First-principles data

- Cd2 Mn1 O6 Sb1 (C2/m): r²SCAN+U electric field gradient (EFG) Vzz at cadmium nuclei -9.50 ×10²¹ V/m², electric field gradient asymmetry η at the cadmium nucleus 0.30, electric field gradient (EFG) Vzz at manganese nuclei -1.28 ×10²¹ V/m², electric field gradient asymmetry η at the manganese nucleus 0.07, magnitude of e²qQ/h at the Mn site 10.2 MHz, position of the highest-frequency peak in the manganese NQR spectrum 3.07 MHz
- Cu2 S2 Tl1 (I4/mmm): DFT-r2SCAN electric field gradient (EFG) Vzz at thallium nuclei 0.51 ×10²¹ V/m², electric field gradient asymmetry η at the thallium nucleus 0.00, electric field gradient (EFG) Vzz at copper nuclei 2.56 ×10²¹ V/m², electric field gradient asymmetry η at the copper nucleus 0.00, magnitude of e²qQ/h at the Cu site 13.6 MHz, position of the highest-frequency peak in the copper NQR spectrum 6.81 MHz
- NaTl(SO4)2 (C2/m): DFT-r2SCAN electric field gradient (EFG) Vzz at sodium nuclei -1.04 ×10²¹ V/m², electric field gradient asymmetry η at the sodium nucleus 0.37, magnitude of e²qQ/h at the Na site 2.60 MHz, position of the highest-frequency peak in the sodium NQR spectrum 1.33 MHz, electric field gradient (EFG) Vzz at thallium nuclei 3.39 ×10²¹ V/m², electric field gradient asymmetry η at the thallium nucleus 0.28
- Cs3LiCe2Se6 (C2/m): r²SCAN+rVV10 electric field gradient (EFG) Vzz at lithium nuclei 0.031 ×10²¹ V/m², electric field gradient asymmetry η at the lithium nucleus 0.54, magnitude of e²qQ/h at the Li site 0.030 MHz, position of the highest-frequency peak in the lithium NQR spectrum 0.016 MHz, electric field gradient (EFG) Vzz at cerium nuclei 5.12 ×10²¹ V/m², electric field gradient asymmetry η at the cerium nucleus 0.07
- H4 Li1 Na2 Rh1 (Cmcm): DFT-r2SCAN electric field gradient (EFG) Vzz at sodium nuclei 0.97 ×10²¹ V/m², electric field gradient asymmetry η at the sodium nucleus 0.27, magnitude of e²qQ/h at the Na site 2.45 MHz, position of the highest-frequency peak in the sodium NQR spectrum 1.24 MHz, electric field gradient (EFG) Vzz at lithium nuclei 0.175 ×10²¹ V/m², electric field gradient asymmetry η at the lithium nucleus 0.82
- Ca3FeN3 (P63/m): DFT-r2SCAN electric field gradient (EFG) Vzz at nitrogen nuclei 1.11 ×10²¹ V/m², electric field gradient asymmetry η at the nitrogen nucleus 0.85, magnitude of e²qQ/h at the N site 0.548 MHz, position of the highest-frequency peak in the nitrogen NQR spectrum 0.526 MHz
- In1 Ni6 Si1 (P4/mmm): DFT-r2SCAN electric field gradient (EFG) Vzz at indium nuclei 3.38 ×10²¹ V/m², electric field gradient asymmetry η at the indium nucleus 0.00, magnitude of e²qQ/h at the In site 63.1 MHz, position of the highest-frequency peak in the indium NQR spectrum 10.5 MHz, electric field gradient (EFG) Vzz at silicon nuclei -0.53 ×10²¹ V/m², electric field gradient asymmetry η at the silicon nucleus 0.00
- Si23 Sn1 (Pm-3n): DFT-r2SCAN electric field gradient (EFG) Vzz at tin nuclei 0.00 ×10²¹ V/m²
- Ag1 Co1 Ga1 La2 (P21/m): DFT-r2SCAN electric field gradient (EFG) Vzz at gallium nuclei -3.40 ×10²¹ V/m², electric field gradient asymmetry η at the gallium nucleus 0.98, magnitude of e²qQ/h at the Ga site 14.1 MHz, position of the highest-frequency peak in the gallium NQR spectrum 8.07 MHz
- EuHCl (P4/nmm): DFT-r2SCAN electric field gradient (EFG) Vzz at europium nuclei 1.69 ×10²¹ V/m², electric field gradient asymmetry η at the europium nucleus 0.00, magnitude of e²qQ/h at the Eu site 36.8 MHz, position of the highest-frequency peak in the europium NQR spectrum 11.1 MHz, electric field gradient (EFG) Vzz at hydrogen nuclei 0.015 ×10²¹ V/m², electric field gradient asymmetry η at the hydrogen nucleus 0.00
- ordered La2Sn0.5Ge0.5Te (P2/m): r²SCAN+rVV10 electric field gradient (EFG) Vzz at tin nuclei -2.41 ×10²¹ V/m², electric field gradient asymmetry η at the tin nucleus 0.62, electric field gradient (EFG) Vzz at germanium nuclei 1.16 ×10²¹ V/m², electric field gradient asymmetry η at the germanium nucleus 0.81, magnitude of e²qQ/h at the Ge site 5.50 MHz, position of the highest-frequency peak in the germanium NQR spectrum 0.867 MHz
- Li3Tl3MgBr8 (R-3m): r²SCAN+rVV10 electric field gradient (EFG) Vzz at lithium nuclei 0.012 ×10²¹ V/m², electric field gradient asymmetry η at the lithium nucleus 0.81, magnitude of e²qQ/h at the Li site 0.011 MHz, position of the highest-frequency peak in the lithium NQR spectrum 0.006 MHz, electric field gradient (EFG) Vzz at thallium nuclei -9.73 ×10²¹ V/m², electric field gradient asymmetry η at the thallium nucleus 0.08
- Sr6N2Po3 (I4/mmm): r²SCAN+rVV10 electric field gradient (EFG) Vzz at nitrogen nuclei -0.22 ×10²¹ V/m², electric field gradient asymmetry η at the nitrogen nucleus 0.00, magnitude of e²qQ/h at the N site 0.110 MHz, position of the highest-frequency peak in the nitrogen NQR spectrum 0.082 MHz
- Al1 Ir1 Zr4 (I422): DFT-r2SCAN electric field gradient (EFG) Vzz at zirconium nuclei 8.30 ×10²¹ V/m², electric field gradient asymmetry η at the zirconium nucleus 0.84, magnitude of e²qQ/h at the Zr site 35.3 MHz, position of the highest-frequency peak in the zirconium NQR spectrum 9.58 MHz, electric field gradient (EFG) Vzz at aluminum nuclei 0.93 ×10²¹ V/m², electric field gradient asymmetry η at the aluminum nucleus 0.00
- As3 C3 Nb2 Zr4 (C2/c): DFT-r2SCAN electric field gradient (EFG) Vzz at niobium nuclei 2.58 ×10²¹ V/m², electric field gradient asymmetry η at the niobium nucleus 0.49, magnitude of e²qQ/h at the Nb site 19.9 MHz, position of the highest-frequency peak in the niobium NQR spectrum 3.26 MHz
- Ca1 Ga6 Mg1 (Pmm2): DFT-r2SCAN electric field gradient (EFG) Vzz at calcium nuclei -0.86 ×10²¹ V/m², electric field gradient asymmetry η at the calcium nucleus 0.68, magnitude of e²qQ/h at the Ca site 0.846 MHz, position of the highest-frequency peak in the calcium NQR spectrum 0.172 MHz, electric field gradient (EFG) Vzz at magnesium nuclei 0.30 ×10²¹ V/m², electric field gradient asymmetry η at the magnesium nucleus 0.05
- Ca3 Cl8 Ga2 (C2/m): r²SCAN+rVV10 electric field gradient (EFG) Vzz at gallium nuclei -0.58 ×10²¹ V/m², electric field gradient asymmetry η at the gallium nucleus 0.03, magnitude of e²qQ/h at the Ga site 2.40 MHz, position of the highest-frequency peak in the gallium NQR spectrum 1.20 MHz
- Ga3 V1 (I4/mmm): DFT-r2SCAN electric field gradient (EFG) Vzz at vanadium nuclei -3.55 ×10²¹ V/m², electric field gradient asymmetry η at the vanadium nucleus 0.00, magnitude of e²qQ/h at the V site 4.46 MHz, position of the highest-frequency peak in the vanadium NQR spectrum 0.956 MHz
- Sr4Au3Ge (Pmm2): DFT-r2SCAN electric field gradient (EFG) Vzz at germanium nuclei -2.45 ×10²¹ V/m², electric field gradient asymmetry η at the germanium nucleus 0.09, magnitude of e²qQ/h at the Ge site 11.6 MHz, position of the highest-frequency peak in the germanium NQR spectrum 1.93 MHz
- F6 Ni1 Pd1 Rb1 (C2): r²SCAN+U electric field gradient (EFG) Vzz at rubidium nuclei -6.06 ×10²¹ V/m², electric field gradient asymmetry η at the rubidium nucleus 0.30, magnitude of e²qQ/h at the Rb site 19.5 MHz, position of the highest-frequency peak in the rubidium NQR spectrum 9.92 MHz, electric field gradient (EFG) Vzz at nickel nuclei 2.55 ×10²¹ V/m², electric field gradient asymmetry η at the nickel nucleus 0.03
- Cm2SiAt2 (P-3m1): r²SCAN+rVV10 electric field gradient (EFG) Vzz at silicon nuclei -0.38 ×10²¹ V/m², electric field gradient asymmetry η at the silicon nucleus 0.00, electric field gradient (EFG) Vzz at astatine nuclei 9.17 ×10²¹ V/m², electric field gradient asymmetry η at the astatine nucleus 0.00
- Pd1 Rh1 Sb1 Sn1 Sr1 (P4/nmm): DFT-r2SCAN electric field gradient (EFG) Vzz at antimony nuclei -1.91 ×10²¹ V/m², electric field gradient asymmetry η at the antimony nucleus 0.00, magnitude of e²qQ/h at the Sb site 25.1 MHz, position of the highest-frequency peak in the antimony NQR spectrum 7.54 MHz
- TaTcSi (P-62m): DFT-r2SCAN electric field gradient (EFG) Vzz at tantalum nuclei 19.0 ×10²¹ V/m², electric field gradient asymmetry η at the tantalum nucleus 0.16, magnitude of e²qQ/h at the Ta site 1456 MHz, position of the highest-frequency peak in the tantalum NQR spectrum 311 MHz, electric field gradient (EFG) Vzz at technetium nuclei 7.84 ×10²¹ V/m², electric field gradient asymmetry η at the technetium nucleus 0.40
- Cs1 F5 K2 Pd1 (P4/mbm): DFT-r2SCAN electric field gradient (EFG) Vzz at cesium nuclei -8.34 ×10²¹ V/m², electric field gradient asymmetry η at the cesium nucleus 0.00, magnitude of e²qQ/h at the Cs site 0.691 MHz, position of the highest-frequency peak in the cesium NQR spectrum 0.148 MHz, electric field gradient (EFG) Vzz at potassium nuclei -2.04 ×10²¹ V/m², electric field gradient asymmetry η at the potassium nucleus 0.73